First-principles data

Al(111) (clean surface), Cl atom (bonded to Al of the surface; one of 2 alike) of the adsorbed product of the step SiH2Cl* → SiH2* + Cl* (earlier: SiH2Cl2 dissociates at its bond to Cl), adsorption density 0.91 nm⁻² / PBEsol ΔSCF on r2SCAN+rVV10 geometries (remark: its lab check passed, but had no case like this; the product may have lower forms) / Cl 2p3/2 core-level binding energy (CLBE, Fermi-level reference, aligned to one measured peak): 198.17 eV
Pb2ZrTiO6 [R3m], Ni on Ti's site / r²SCAN / μ_Ni in the PAW sphere at defect charge state q = -2: 1.66 μ_B
gas-phase protolysis Sc(Me-amd)Cp2 + CH3OH → Sc(CH3O)Cp2 + HMe-amd, HMe-amd: N,N'-dimethylacetamidine, Me-amd: N,N'-dimethylacetamidinate / ωB97X-D3(BJ) / length of the newly formed Sc–O bond in the first product: 1.90 Å / Mayer bond order of the new Sc-O bond in the first product: 0.91 / charge on Sc in the first product from Hirshfeld population analysis: 0.49 e / H-N bond length in the second product (bond formed by the reaction): 1.00 Å / second-product Mayer bond order for the newly created H–N bond: 0.97
gas-phase reaction Cu(acac) + H2O → CuH(acac)(OH), acac: acetylacetonate / CCSD(T)//ωB97X-D3(BJ) (remark: the same calculation in ωB97M-V missed its lab check on transition metals' reaction enthalpies; a species has a lower, rearranged form) / molar reaction enthalpy Δ_rH at T = 298 K: 69.1 kJ mol⁻¹
monoclinic HfO₂(-111) ALD starting surface with 2.3 terminal hydroxyls and 2.3 bridging hydroxyls (OH) per nm², reaction O-H* + O-Zr(NMe2)3* → (O)2Zr(NMe2)2* + HNMe2 (later ligand exchange; following O-H* + Zr(NMe2)4 → O-Zr(NMe2)3* + HNMe2; the grafted Zr is bonded to two O of the surface), periodic surface cell, 1.31 nm² / r2SCAN+rVV10 (remark: not checked against measurements; other bonds change too) / reaction energy to the separated products: 2.00 eV / ΔE_rxn (adsorbed products, before desorption): 0.46 eV / desorption energy of the gaseous product: 1.54 eV
elementary step AlCl₃* → AlCl₂* + Cl* on AlCl-covered Ir(111) with 4.8 preadsorbed AlCl per nm², cell cross-section 1.03 nm^2 / harmonic transition-state theory on r2SCAN+rVV10//rev-vdW-DF2 (remark: the same calculation in rev-vdW-DF2 missed its lab check on clean surfaces' barriers; an adsorbed state may be short-lived) / log10 of the forward rate constant in s⁻¹ at 200 °C: 9.0 / log10 of the forward rate constant in s⁻¹ at 300 °C: 9.7 / log10 of the forward rate constant in s⁻¹ at 400 °C: 10.1
α-cristobalite SiO2(101) with 4.9 Cl per nm², Al atom (in CH3AlCl; bonded to C and Cl, and to 2 Cl of the surface) of reacted AlMe2Cl (split into CH3AlCl2 (with Cl from the slab, on Cl) and CH3 (on Si)), coverage 0.61 per nm² / r2SCAN ΔSCF on r2SCAN+rVV10 geometries (remark: its lab check passed, but had no case like this; its calibration, in a metal, may not carry over; other products may be lower) / binding energy E_b of the aluminum 2p3/2 level with respect to the vacuum level of the surface without adsorbates (calibrated to one measured line): 80.25 eV
a-Al₂O₃ with F coverage of 7.2 nm⁻², Si atom (bonded to H and 3 C) of intact adsorbed SiHMe3, adsorption density 0.90 nm⁻² / r2SCAN+rVV10 (remark: one small patch, and a learned potential made the glass; the surface is metastable, as it has a lower form) / Si-H bond distance: 1.54 Å / min. Si-C bond distance: 1.85 Å / largest bond length d(Si–C): 1.86 Å / height h above the top non-H atom of the adsorbate-free slab: 1.2 Å
ZnTe (zinc telluride) [F-43m], cobalt atom occupying a zinc lattice site (Co_{Zn}), total magnetic moment 3 μB for q = 0 and 2 μB for q = -1 / HSE / (0/-1) thermodynamic transition level above the valence band edge: 1.60 eV / (0/-1) thermodynamic transition level below the conduction band edge: 0.65 eV
single Fe adatom on the Rh(100) surface / r2SCAN+rVV10 (remark: this method missed its lab check on barriers; the program warned about an electronic state) / adatom migration barrier for hopping in the most favorable direction: 0.933 eV / activation barrier for atomic exchange between the adatom and the surface layer: 1.357 eV
beta-Si₃N₄, mercury atom occupying a silicon lattice site (Hg_{Si}), charge 0, spin 1, about Cs symmetry, nucleus: N with 2 Si at 1.71 Å and 1 Hg at 2.16 Å, 3.15 Å from the atom with the most spin / r2SCAN on HSE06 geometries (remark: in a test radical the isotropic part was over 25% off the all-electron value) / isotropic ¹⁴N hfcc: 15.3 MHz / ¹⁴N anisotropic hyperfine constant b (A∥ = a + 2b): 12.4 MHz
CCHCH₂O + O → CCHCHO + OH reaction with all species adsorbed on Pt(111) / optB88-vdW//rev-vdW-DF2 (remark: the same calculation in rev-vdW-DF2 missed its lab check) / activation barrier with respect to the separately adsorbed reactants: 1.16 eV
slab model of the orthorhombic Pca21 Hf₀.₅Zr₀.₅O₂ (001) surface (free-standing, 6 cation layers), polar axis c, Hf and Zr in alternate planes, with 1 × (O²⁻ added on the positive face and O²⁻ taken off on the negative face) per 26 Å² cell, faces named by its polarization as cut / LDA on r2SCAN+rVV10 geometries (remark: not checked against measurements; the film left that phase as it relaxed, and what it became depends on the search; rough, as the bare film leaves this phase) / energy of the modified slab minus that of the bare slab, per pair of charges added to the faces: 0.000 eV
amorphous gallium zinc oxide with an atomic Ga:Zn ratio of 2:1, Ga atom (neighbours O at 1.78, 1.87, 1.87 and 1.94 Å; nearest metal Zn at 2.83 Å; 1.91 Å from the defect) at an O vacancy (charge +2; the missing O was bonded to 3 Ga; nearest metals Ga at 1.7 Å, Ga at 1.9 Å, Ga at 2.5 Å, Ga at 3.3 Å and Zn at 3.3 Å) / r²SCAN (remark: not checked against measurements; a learned potential made the glass; includes a lasting rearrangement of the glass; without the cell's charged background, about 0.2 eV higher per unit of positive charge; with the core hole its sign may differ) / initial-state contribution to the Ga 1s binding energy shift from the average over Ga atoms in the defect-free film: 0.32 eV / Ga 1s binding energy shift without final-state effects, relative to the same atom in the absence of the defect: 0.71 eV
Ti substituting for Ni in amorphous Ni₅₅W₄₅, mean of the per-site values / RPBE on r2SCAN geometries (remark: not checked against measurements; a learned potential made the glass; only 2 sites gave a value; sites were chosen for an easy hop of the host's atom) / solute–vacancy binding energy for an adjacent Ni vacancy (positive = attraction): 0.07 eV
O vacancy with extra H and F, near the a-Al₂O₃/a-SiO₂ interface, 0.6 Å deep in a-Al₂O₃, measured from interface 1 / HSE (remark: one site in one model; includes a wider rearrangement of the stack; not checked against measurements) / binding energy of one H and one F atom with respect to free atoms, positive for bound, Fermi level at the middle of the amorphous Al₂O₃ band gap: 8.42 eV
SiCl4 adsorbed on Si-terminated CoSi2(111) precovered with 1.3 iPr-amd per nm², 1.49 nm² cell, iPr-amd: N,N'-diisopropylacetamidinate / rev-vdW-DF2 / intramolecular Cl–Si bond length of the adsorbed species: 2.04 Å
4H-SiC [P6₃mc], sulfur–phosphorus complex (S_{C}–P_{Si}), ground-state configuration in each charge state / r²SCAN (remark: the pair may not be bound; not checked against measurements) / (+2/+1) thermodynamic transition level above the valence band edge: 0.99 eV / pressure derivative of the (+2/+1) level position above the valence-band maximum: 5 meV/GPa / shift per unit pressure of the (+2/+1) trap depth measured from the conduction band edge, E_C − E_T: -3 meV/GPa
GaAs (gallium arsenide) [F-43m], V_Ga at the Ga core of the perfect 60° dislocation, Burgers vector 1/2⟨110⟩, line along ⟨110⟩, glide plane (111), core structure: glide set, with a 5/7 ring and a single period, one defect per 16.0 Å of line / r²SCAN (remark: this method missed its lab check in Si) / segregation energy to the dislocation for charge state 0, sign chosen so that positive means attraction: 2.57 eV
Ru(0001) (clean), band of the symmetric W-F stretch of F bonded to W (one mode per cell) at the reacting site after the step WF5* → WF4* + F* (earlier: WF6 dissociates at its bond to F), supercell cross-section 1.0 nm² / rev-vdW-DF2 (remark: the product may have lower forms) / mean bond length ⟨r⟩ of the stretching bonds: 1.859 Å
SiH₂I₂ on hydroxylated β-Ga₂O₃(010) with 5.8 nm⁻² terminal and 5.8 nm⁻² bridging OH, non-dissociative adsorption, θ = 0.73 nm⁻² / r2SCAN+rVV10 (remark: at best metastable, as a reacted form is lower in r2SCAN+rVV10) / min. d(H···I), H-bond with surface O-H as the donor: 2.81 Å / largest adsorption-induced change in I-Si bond length: 0.019 Å / largest adsorption-induced change in Si-H bond length: -0.006 Å
2×1-reconstructed Si(100) slab with both atoms of every dimer singly Cl-terminated, Si atom (in SiH2; bonded to 2 H, and to Cl and Si of the surface) of reacted SiH2 (turned into ClH2Si (with Cl from the slab, on Si)), adsorption density 0.85 nm⁻² / r2SCAN on r2SCAN+rVV10 geometries (remark: other products may be lower) / Bader charge on Si in the ground state: 2.16 e / Si Bader charge (core-hole state, incl. hole charge): 1.04 e / ΔN_Bader of the adsorbate (core-hole state minus ground state, overestimates charge transfer): 1.30
amorphous HfO2 on amorphous InGaZnO4, model's 4 O atoms bonded to two Hf and one Zn in the amorphous HfO2 in a stack / PBEsol on HSE06 geometries (remark: atoms' shifts narrowly missed their lab check; one small model of the interface) / mean initial-state O 1s core-level shift (CLS), referenced to the average BE inside the a-HfO₂: 0.10 eV / minimum O 1s binding energy shift without final-state screening, measured from the average line inside the amorphous HfO₂: -0.13 eV / maximum initial-state O 1s binding energy minus the corresponding average inside the amorphous HfO₂: 0.38 eV
ZrF₄(-111) in the β phase, ligand transfer F* + HCOOH → HCOO* + HF, which hands HCOO to a top Zr atom (originally bonded to 6 F), 1.80 nm^2 surface supercell / ωB97M-V//r2SCAN+rVV10 (remark: not checked against measurements; the product has a lower form) / energy of reaction between the separated reactants and the separated products: 0.60 eV / product desorption energy: 0.30 eV